DFT results

At the DFT-r2SCAN level, trigonal Pb2 Se2 Sn1 Te1 (P3̄m1) shows a cell parameter a of 4.415 angstrom and a c of 10.81 angstrom.
According to r²SCAN+D4, the point defect Te_Cl in monoclinic Br2 Cl1 Cs4 H1 (P2/m) (1/4 substitution) has a total spin magnetic moment of the cell of 1 μ_B and a largest local magnetic moment (spin contribution) of 0.783 μ_B.
According to DFT-PBEsol, Pb substituting for Mg in Mg2WRh3 (P4/mmm) (1 in 8) has an energy of substitution of 0.4 eV.
According to DFT-HSE06, Lu substituting for Sn in α-Sn (Fd-3m) (6.25% Lu) has a DOS within ~0.4 eV of E_F of 0.317 states/eV per atom.
At the BEEF-vdW level, the (11-20) surface of Co5Pd3 (P3m1) (6.5 Å film) shows a net spin moment of 1.3 μB per atom.
According to DFT-r2SCAN, a (110)-oriented tetragonal Cu4 Sc1 Zr3 surface (P4/mmm) (4.5 Å thick film) has a computed band gap of 0.0 eV.
At the DFT-HSE06 level, the point defect P_S (site 5 of 7) in trigonal Cd5 S7 Se1 Zn3 (P3m1) (1/21 substitution) (remark: doubtful: the run may have ended in a false, metastable or unconverged electronic or spin state) shows a computed largest eigenvalue gap in the neighborhood of the Fermi level of 1.781 eV, a total spin magnetic moment of the cell of 0.000 μ_B and a largest local magnetic moment (spin contribution) of 0.108 μ_B.
According to WC, monoclinic Ag4 Cu5 (C2/m) has a DOS within ~0.4 eV of E_F of 0.284 states/eV per atom.
At the DFT-r2SCAN level, the point defect Re_Ir in rutile IrO₂ (1/8 substitution) (remark: doubtful) shows an energy of substitution of -2.0 eV.
According to HISS+SOC, a (101)-oriented tetragonal Cl2 Cs2 F4 Se1 surface (I4/m) (17.4 Å thick film) has an ionization energy of 7.1 eV.
At the WC level, the neutral point defect V_Zn (site 2 of 4) in trigonal Mg1 Se2 Te1 Zn2 (P3m1) (48-atom supercell, referenced to the pure elements) (remark: doubtful: it includes the strain energy of another functional's geometry) shows a formation energy of 2.7 eV.
At the DFT-HSE06 level, a (110)-oriented tetragonal C2 N3 Zr5 surface (I4/mmm) (4.6 Å thick film) shows a DOS within ~0.2 eV of E_F of 0.353 states/eV per atom.
According to TPSS, a neutral Pd vacancy in PdS (P-3m1) (under +2% of biaxial strain in the (0001) plane, 36-atom cell) has a DOS within ~0.4 eV of E_F of 0.598 states/eV per atom.
At the DFT-HSE06 level, a (010)-oriented orthorhombic Ga4 Sc1 Zr1 surface (Imm2) (13.1 Å thick film) shows a computed band gap of 0.0 eV.
According to DFT-r2SCAN, a (100)-oriented tetragonal Cu2 Ni5 Ti1 surface (I4/mmm) (3.6 Å thick film) has an average nearest-neighbor distance of 2.377 angstrom, a slab thickness d between the centres of the outermost atoms of 1.953 angstrom and a shortest interatomic distance of 2.357 angstrom.
According to vdW-DF2, ZrTi4NbN6 (P3m1) has a DOS within ~0.4 eV of E_F of 0.441 states/eV per atom.
At the PBEsol+SOC level, a (111)-oriented cubic B1 Co6 Ta2 surface (Fm3̄m) (4.2 Å thick film) shows a work function of 5.2 eV.
At the mBEEF level, the point defect Te_P in tetragonal P2 Rh5 Y2 (P4/mmm) (1/8 substitution) shows a DOS within ~0.4 eV of E_F of 0.430 states/eV per atom.
According to DFT-r2SCAN, a (110)-oriented tetragonal In3 Te1 surface (P4/mmm) (13.9 Å thick film) has a computed band gap of 0.0 eV.
At the DFT-PBEsol level, rhombohedral K5 Li1 Sb2 (R3̄m) shows a K_0 of 14 GPa.
At the GAM level, rhombohedral Co1 Cu3 Ni3 (R3m) shows a net spin moment of 0.5 μB per atom.
According to MS-PBEl, triclinic As6 Be4 N1 Sb1 Si4 (P1) has a median optical transition energy of 4.545 eV.
According to DFT-HSE06, the neutral point defect V_Sn in rhombohedral Cl6 Sn1 Zr1 (R3̄) (32-atom supercell, referenced to the pure elements) (remark: doubtful: it includes the strain energy of another functional's geometry) has a formation energy of 3.4 eV.
According to DFT-r2SCAN, SrMg3ZnO5 (Cm) has an average electron effective mass of 0.37 m_e.